Calculated properties

Compound, Symmetry, Case, Theory, Result
Mo4Al, I4/m, -, DFT-PBEsol, resistivity ρ at 300 K 26 micro-ohm cm
CoGaSn, F-43m, -, PET-OMAD-S (machine-learned potential), polycrystalline longitudinal elastic wave velocity vl 4.564 km s⁻¹; shear sound speed (polycrystalline) 2.347 km s⁻¹; Debye temperature derived from elastic moduli 306.0 K
ZrTiC2, P-3m1, -, PET-OMat-S (machine-learned potential), E_form -0.7 eV/atom
Sn5PbTe6, P-31m, -, PET-OMat-S (machine-learned potential), shear sound speed (polycrystalline) 1.656 km s⁻¹; Debye temperature derived from elastic moduli 169.8 K
LaYO2H2, P-4m2, 1 + 1 superlattice, HSE12, computed Eg 4.7 eV
Ti4RhPd, P4/mmm, -, DFT-r2SCAN, electronic DOS in a window of about ±0.2 eV centered on the Fermi energy 0.627 states/eV per atom
VCdI4, C2/m, -, DFT-r2SCAN, orientationally averaged effective hole mass (harmonic average) 2.316 m0; largest local spin magnetic moment μ_spin 2.786 Bohr magnetons
ZnGa2Te2Se2, C2, -, PBE0, Debye temperature derived from elastic moduli 230.1 K